- orthorhombic TiW2C2 [Immm, no. 71]: HSE06 hybrid DFT θD^el 522.6 K
- orthorhombic CaLaPt4 [Immm, no. 71]: DFT (PBEsol) θD^el 171.5 K
- orthorhombic ScCuSnS3 [Cmc21, no. 36]: DFT (PBEsol) θD^el 332.9 K
- rhombohedral ZnAl4P4S [R3m, no. 160]: DFT (PBEsol) θD^el 487.8 K
- monoclinic AgTaNb2W4 [C2/m, no. 12]: DFT (PBEsol) θD^el 323.3 K
- tetragonal Be2CuInS4 [I-42m, no. 121]: DFT (PBEsol) θD^el 415.7 K
- rhombohedral Ag3TaSSe3 [R3m, no. 160]: DFT (PBEsol) θD^el 162.1 K
- monoclinic molybdenum diarsenide [C2/m, no. 12]: r2SCAN meta-GGA θD^el 443.3 K
- Hf2S [P-3m1]: r2SCAN meta-GGA θD^el 306.8 K
- rhombohedral Au2AgSi [R-3m, no. 166]: DFT (PBEsol) θD^el 173.3 K
- tetragonal zinc titanium nitride [I-42d, no. 122]: DFT (PBEsol) θD^el 502.6 K
- orthorhombic Mg2GaPN4 [Pmn21, no. 31]: DFT (PBEsol) θD^el 688.7 K
- tetragonal ordered Sr0.5Ca0.5O [I41/amd, no. 141]: PET-OMat-S+D3(BJ) (machine-learned potential) θD^el 517.6 K
- trigonal CsKNa2Te2 [P-3m1, no. 164]: DFT (PBEsol) θD^el 171.0 K
- Au2CuSn [P4/mmm]: DFT (PBEsol) θD^el 150.4 K
- orthorhombic Pt4AgTi3Cu2 [Pmmm, no. 47]: EAM (force field) θD^el 257.5 K
- tetragonal Rb2CdGeSe4 [I-42m, no. 121]: DFT (PBEsol) θD^el 162.9 K
- monoclinic In5GaAs2Sb4 [C2, no. 5]: SOGGA θD^el 211.4 K
- monoclinic Li2LaBiTe4 [P2/m, no. 10]: DFT (PBEsol) θD^el 183.2 K
- Ba2PdCu [R3m]: DFT (PBEsol) θD^el 121.1 K
- Zr2SiN [R-3m]: DFT (PBEsol) θD^el 391.3 K
- tetragonal Co2WAl [P4/mmm, no. 123]: r2SCAN meta-GGA θD^el 530.4 K
- tetragonal Fe5NiGa2 [I4/mmm, no. 139]: PET-OMat-S (machine-learned potential) θD^el 389.5 K
- monoclinic Cs5F4Cl [C2/m, no. 12]: DFT (PBEsol) θD^el 150.2 K